Computed values

Calculations on 3C-SiC:Tl (F-43m, 1.56% of Si sites, [Tl] = 7.6×10²⁰ cm⁻³) (non-SOC calculation, ordered array of neutral impurities, host at its undoped r2SCAN lattice constants) with LAK on r2SCAN geometries (remark: not checked against measurements) yield a dopant-induced CB edge shift (host-core reference) of 0.067 eV, a remaining spectral weight at the bottom of the conduction band of 97 %, a Tl contribution to the conduction band minimum of 1.4 % and an E_c(minority spin) − E_c(majority spin) of 0.001 eV.